First-principles data

- hexagonal La2O3, oxygen vacancy, charge 0, on the O site with 6 La at 2.73 Å, atom: O with 4 La at 2.34 to 2.44 Å, 5.1 Å from the defect: PBEsol ΔSCF on r2SCAN geometries (remark: such values missed their lab check) core-level O 1s binding-energy shift (relative to the same site in the perfect crystal) 0.04 eV, core-level O 1s binding-energy shift (relative to the mean over O's sites in the perfect crystal) 0.17 eV
- H2* dissociation to 2 H* on Ru(0001) pre-covered with 11.8 O atoms/nm², 1.02 nm² cell: harmonic transition-state theory on r2SCAN+rVV10//rev-vdW-DF2 (remark: the same calculation in rev-vdW-DF2 missed its lab check on clean surfaces' barriers; a stray imaginary mode, so a lower structure may lie near) log10 of the forward rate constant in s⁻¹ (200 °C) 9.3, log10 of the forward rate constant in s⁻¹ (300 °C) 9.4, log10 of the forward rate constant in s⁻¹ (400 °C) 9.4
- amorphous indium zinc oxide with an atomic In:Zn ratio of 1:3, Zn atom (bonded to 4 O and 1 H; to 5 O without the defect; 1.92 Å from the defect) at interstitial H (charge -1; as H on metal; nearest metals Zn at 1.6 Å, Zn at 1.9 Å, In at 2.7 Å, Zn at 2.9 Å and Zn at 2.9 Å): LAK on r2SCAN geometries (remark: such values missed their lab check; a learned potential made the glass; usually not the lowest form at this charge; includes a lasting rearrangement of the glass) quadrupole coupling C_Q of ⁶⁷Zn 18.1 MHz
- amorphous In-Ga-Zn oxide (In:Ga:Zn = 1:3:6), H that isn't a hydroxyl's at an O vacancy holding one H (charge 0; with one electron trapped on metals): r²SCAN (remark: not checked against measurements; a learned potential made the glass; such forms are almost never the stable ones; some sites may ionize in a larger cell) isotropic ¹H hyperfine coupling (mean over the 3 sites where it's bonded to 1 In and 1 Zn) 86 MHz
- SiGe (F-43m) with Sn on 6.25% of the Ge sites (1.5×10²¹ cm⁻³), ordered alloy, periodic array of neutral dopants, at the undoped r2SCAN lattice, no spin-orbit coupling: HSE06 on r2SCAN geometries (remark: not checked against measurements) energy of the conduction valley at L relative to the band edge (undoped host) 0.426 eV, change on doping in the energy of the conduction valley at L relative to the band edge 0.053 eV
- copper adatom on aluminum (110): transition-state theory on r2SCAN+rVV10 (remark: this method missed its lab check on barriers; the adatom is metastable, as it's lower once it enters or rearranges the surface) rate per path of hopping in the easiest direction (25 °C) 600 s⁻¹, rate per path of hopping in the easiest direction (100 °C) 56000 s⁻¹, rate per path of hopping in the easiest direction (250 °C) 9.7e+06 s⁻¹, rate per path of hopping in the easiest direction (400 °C) 1.7e+08 s⁻¹
- (Y,Ce):HfO2, tetragonal P42/nmc, 12.5% Y plus 6.25% Ce cation-site substitution with compensating vacancies on 3.12% of O sites, stress-free, one quasi-random Hf26Y4Ce2O62 cell: r2SCAN+rVV10 (remark: not checked against measurements; the tetragonal cell is distorted, and is tetragonal only on average) Hill bulk modulus 159 GPa, Hill shear modulus 52 GPa
- phosphosilicate glass (PSG) with P:Si = 1:8 (Si32P4O74 model), reaction Si-O + NH3 → Si-NH2 + H-O of one molecule with one Si-O bond, at one 1.6 Å bond picked as typical, with the attacked Si bonded to 4 O, and the leaving O to 2 Si at an angle of 161° to the bond, before the molecule comes: r2SCAN+rVV10 (remark: the glass is a bond-switching model) Bader charge of the attacked Si 3.27 e, Bader charge of the leaving O -1.63 e